Calculated properties

formula & symmetry & system & theory & result \\
\hline
Sn2PtS4Se2 & - & neutral missing Sn atom (next to 3 S and 3 Se) in a sheet, 27-atom cell & HSE06 & out-of-plane distance between the outermost atoms 3.271 Å; average nearest-neighbor outward relaxation at the defect site -0.339 Å; maximum host-atom displacement 2.120 Å \\
GaBNP & - & neutral Ga on the B site in a sheet, 32-atom cell & PBEsol & out-of-plane distance between the outermost atoms 3.715 Å; maximum host-atom displacement 0.539 Å \\
InSnSe3 & - & neutral missing Sn atom in a sheet, 30-atom cell & r²SCAN & out-of-plane distance between the outermost atoms 3.742 Å; average nearest-neighbor outward relaxation at the defect site -0.555 Å; maximum host-atom displacement 1.304 Å \\
Ni2Se3S & - & neutral missing S atom in a sheet, 36-atom cell & r²SCAN & out-of-plane distance between the outermost atoms 2.793 Å; average nearest-neighbor outward relaxation at the defect site 0.093 Å; maximum host-atom displacement 0.157 Å \\
CeH2P2O6 & P-3m1, trigonal & sheet, 2 layers & r2SCAN+D3(BJ) & out-of-plane distance between the outermost atoms 11.54 Å \\
Sc2CF2 & - & neutral C vacancy in a sheet, 35-atom cell & PBEsol & out-of-plane distance between the outermost atoms 4.846 Å; average nearest-neighbor outward relaxation at the defect site 0.103 Å; maximum host-atom displacement 0.106 Å \\
AuHS & Aem2 & sheet, 1 layer & HSE06+D3 & out-of-plane distance between the outermost atoms 4.013 Å; a 6.391 Å; lattice constant b 6.450 Å \\
Nb2CSSe & - & neutral missing Nb atom (6-fold site) in a sheet, 35-atom cell & r²SCAN & out-of-plane distance between the outermost atoms 5.778 Å; average nearest-neighbor outward relaxation at the defect site 0.010 Å; maximum host-atom displacement 0.145 Å \\